According to GGA-PBEsol, the (11-22) surface of Pd3Pb2Sb [P63/mmc] (remark: perhaps lowered by a distortion) has a surface energy of 0.88 J/m².

According to r2SCAN with independent particles and HSE06's gap, at long wavelengths, SrCa(O2)2 [C2/m] (gap: HSE06, wavelength: 589, thickness: 500) has a long-wave refractive index by independent particles of 1.76 and a long-wave birefringence by independent particles of 0.170.

According to strained cells' stresses (r2SCAN+rVV10), STe$_4$ [#5] has a longitudinal modulus, as AMSET was given it of 41 GPa.

At the r²SCAN level, BeGe$_3$Ni$_8$ (10-1) [#6] (no spin) shows a surface energy of 1.87 J/m².

At the r²SCAN level, Al$_4$C$_4$Sc [#164] shows an energy of formation of -0.27 eV per atom.

At the r2SCAN+rVV10 level, GePd$_5$Sb (112) [#123] shows a work function of 4.88 eV.

According to r2SCAN+U, harmonic, O$_5$TaV [#14] (element: V) has a lowest optical phonon at Γ (negative if imaginary) by r2SCAN+U of 38 cm⁻¹, a highest phonon at Γ without the LO shift by r2SCAN+U of 1068 cm⁻¹, a lowest phonon among the waves that double the cell (negative if imaginary) by r2SCAN+U of 31 cm⁻¹, a most imaginary phonon (negative, or 0 if there is none) by r2SCAN+U of 0 cm⁻¹, a top of the phonon spectrum by r2SCAN+U of 1069 cm⁻¹ and a mean phonon frequency by r2SCAN+U of 387 cm⁻¹.

According to r2SCAN+rVV10, PrTbTe2 [R-3m] has a shear modulus of 26 GPa and a Young's modulus of 69 GPa.

According to r²SCAN, Sc3TeSe [P63mc] has a spin polarisation of the current, negative for the minority spin of 0.00 %, a lowest plasma frequency of any direction of 1.08 eV, a highest plasma frequency of any direction of 1.77 eV, a resistivity times mean free path of 41.8 10⁻¹⁶ Ω m², a resistivity times mean free path, along the best axis of 31.2 10⁻¹⁶ Ω m² and a resistivity times mean free path, along the worst axis of 130.7 10⁻¹⁶ Ω m².

According to r²SCAN, hafnium oxysulfide [#198] (temperature: 300) has a lattice thermal conductivity in its best direction at 300 K by the Boltzmann equation in r2SCAN of 9.11 W/(m K), a mean lattice thermal conductivity with one isotope of each element at 300 K by the Boltzmann equation in r2SCAN of 9.19 W/(m K), a share of the heat-carrying phonons' scattering that is by four-phonon collisions at 300 K by the Boltzmann equation in r2SCAN of 2.5 %, a free path beyond which half of the heat is carried at 300 K by the Boltzmann equation in r2SCAN of 55.8 nm, a lattice thermal conductivity along a at 300 K by the Boltzmann equation in r2SCAN of 9.11 W/(m K) and a lattice thermal conductivity along b at 300 K by the Boltzmann equation in r2SCAN of 9.11 W/(m K).

At the r²SCAN level, CdIn [#166] shows a volume of 24.0 Å³ per atom.

At the r2SCAN+rVV10 level, Al$_6$Ca$_5$ [#65] shows a net moment of 0.00 μB per atom.

According to HSE06, NaCuIn2Te4 [I-4] has a calculated band gap of 1.27 eV.

According to r2SCAN+D4, LiPt4Te4 [R-3m] has a shear modulus of 30 GPa and a Young's modulus of 78 GPa.

According to r²SCAN, GaMo$_2$O$_8$Re [#8] has a density of 7.54 g/cm³, an energy above competing phases of 16 meV/atom and a cohesive energy of 5.67 eV/atom.

At the r²SCAN level, MgTiVB2N2 [R3m] (remark: the magnetic order is undecided) shows a largest atomic moment of 0.41 μB, a magnetisation of 0.00 T, a size of the spin polarisation at Fermi level of 0.00 % and a lead of parallel spins over the best other order of -2 meV per magnetic atom.